Simulation summary

OsRu$_2$V$_2$Te [#119] was studied in r2SCAN, where its volume equals 18.0 Å³/atom.